Y-Cu-Bi compound YCuBi2 [P4/nmm], (100) surface, 4.5 Å slab by N12 (remark: doubtful: it includes the strain energy of another functional's geometry) -> surface energy γ 0.63 J/m2
Ni3GeSe4 (100) surface [I-42m], 5.4 Å slab by DFT-r2SCAN -> surface energy γ 0.52 J/m2
Sn5GeSe6 (010) surface [C2/m], 18.7 Å slab by DFT-r2SCAN -> surface energy γ 0.26 J/m2
Fe-Pd-Au compound FePd2Au [P4/mmm], (110) surface, 5.9 Å slab by DFT-PBEsol -> surface energy γ 1.78 J/m2
In5NAs3Sb (11-20) surface [R3m], 6.3 Å slab by r2SCAN+SOC (remark: doubtful: it includes the strain energy of another functional's geometry) -> surface energy γ 0.44 J/m2
RbScS2 [R-3m], (11-20) surface, 9.5 Å film by DFT-PBEsol -> surface energy γ 0.57 J/m2
lanthanum iron germanide (LaFeGe3) [I4mm], (100) surface, 8.6 Å slab by AM05 (remark: doubtful: it includes the strain energy of another functional's geometry) -> surface energy γ 1.25 J/m2
nickel vanadium sulfide (NiV2S4) [C2/m], (001) surface, 5.2 Å slab by vdW-DF2 (remark: doubtful: it includes the strain energy of another functional's geometry) -> surface energy γ 1.35 J/m2
Ir-Rh-In compound IrRh2In4 [R-3m], (10-11) surface, 11.5 Å slab by SCAN+rVV10 (remark: doubtful: it includes the strain energy of another functional's geometry) -> surface energy γ 1.54 J/m2
barium gold nitride (Ba2AuN) [R3m], (11-20) surface, 6.0 Å slab by r2SCAN+D4 -> surface energy γ 0.58 J/m2
cerium nitride (CeN) [Fm-3m], (110) surface, 8.8 Å slab by DFT-r2SCAN -> surface energy γ 1.82 J/m2
ordered Hg0.5Zn0.5O (11-20) surface [R-3m], 4.8 Å slab by DFT-r2SCAN -> surface energy γ 0.56 J/m2
Zr-Co-Cu compound ZrCoCu2 [I4/mmm], (100) surface, 3.6 Å slab by DFT (LDA) (remark: doubtful: it includes the strain energy of another functional's geometry) -> surface energy γ 2.49 J/m2
alpha′-Ag3In [Pm-3m], (111) surface, 7.2 Å film by DFT-HSE06 (remark: doubtful: it includes the strain energy of another functional's geometry) -> surface energy γ 0.67 J/m2
silver gallium oxide (AgGaO2) [Pna21], (100) surface, 8.2 Å slab by SCAN+rVV10 (remark: doubtful: it includes the strain energy of another functional's geometry) -> surface energy γ 1.12 J/m2
K2VCl3F (010) surface [Immm], 7.3 Å slab by DFT-HSE06 (remark: not the ground state) -> surface energy γ 0.28 J/m2
ScNi2Sb [P63/mmc], (10-10) surface, 7.2 Å film by DFT-PBEsol -> surface energy γ 1.91 J/m2
zirconium gold boride (Zr2AuB2) [Cmmm], (110) surface, 6.1 Å slab by DFT-HSE06 (remark: doubtful: it includes the strain energy of another functional's geometry) -> surface energy γ 2.70 J/m2
Y-Sc-Pt compound YScPt2 [Fm-3m], (110) surface, 9.5 Å slab by HSEsol (remark: doubtful: it includes the strain energy of another functional's geometry) -> surface energy γ 1.16 J/m2
TaRh [P2/m], (001) surface, 11.3 Å film by PET-MAD-S 1.6 (machine-learned potential) -> surface energy γ 2.29 J/m2
Z phase (NbCrN), (101) surface, 11.1 Å slab by r2SCAN+rVV10 -> surface energy γ 3.99 J/m2
CaCo2SiP (100) surface [I4mm], 5.7 Å slab by r2SCAN+rVV10 -> surface energy γ 2.00 J/m2
strontium magnesium platinum germanide (SrMg2PtGe) [I4mm], (100) surface, 4.4 Å slab by SG4 -> surface energy γ 1.00 J/m2
Mo-Pt-Cu compound MoPt3Cu2 [P4/mmm], (101) surface, 10.7 Å slab by DFT-r2SCAN -> surface energy γ 2.19 J/m2
V-W compound V3W [Fm-3m], (110) surface, 10.6 Å slab by WC (remark: doubtful: it includes the strain energy of another functional's geometry) -> surface energy γ 2.85 J/m2
iridium tin selenide (IrSnSe) [P21/c], (110) surface, 8.6 Å slab by PET-MAD-S 1.6 (machine-learned potential) -> surface energy γ 1.23 J/m2
cobalt platinum silicide (CoPtSi) [F-43m], (110) surface, 5.8 Å slab by DFT-PBEsol -> surface energy γ 2.13 J/m2
cadmium zinc sulfide (CdZn2S3) [Imm2], (100) surface, 9.7 Å slab by DFT-HSE06 -> surface energy γ 0.43 J/m2
Mn [R-3m], (10-11) surface, 10.6 Å film by optPBE-vdW (remark: doubtful: it includes the strain energy of another functional's geometry) -> surface energy γ 2.80 J/m2
strontium indium aluminum germanide (SrInAlGe2) [P3m1], (11-20) surface, 4.4 Å slab by DFT-PBEsol -> surface energy γ 0.73 J/m2
Pt-Cu-Al compound Pt3CuAl6 [P3m1], (11-20) surface, 4.2 Å slab by r2SCAN+SOC (remark: doubtful: it includes the strain energy of another functional's geometry) -> surface energy γ 1.52 J/m2
Nb2Mo2CN3 (110) surface [P2/m], 12.7 Å slab by DFT-r2SCAN -> surface energy γ 2.47 J/m2